formula	space group	functional	remark	enthalpy of mixing ΔH_mix from the Cmcm end members Y3BiO7 and In3BiO7 [meV atom⁻¹]
monoclinic YIn5Bi2O14	C2/m, No. 12	DFT (PBEsol)	doubtful: the cell and its end members may not have kept one structure	-13.14
orthorhombic Y2InBiO7	Ama2, No. 40	DFT (PBEsol)	doubtful: the cell and its end members may not have kept one structure	-11.53